DFT results

| Crystal | Case | Functional | Remark | Shortest Hf–O bond length [Å] | max. Hf-O bond distance [Å] | Hf–Cl bond length to the adsorbate [Å] |
|---|---|---|---|---|---|---|
| bare (001) surface of monoclinic HfO2 | surface Hf atom (bonded to 4 O, and to Cl of the adsorbate; 0.5 Å below the adsorbate-free surface's top heavy atom) beside reacted MoO2Cl2 (split into ClMoO2 (on Hf and O) and Cl (on Hf)), coverage = 0.95/nm2 | r²SCAN+rVV10 | the surface is metastable, as it has a lower form; other products may be lower | 1.99 | 2.18 | 2.36 |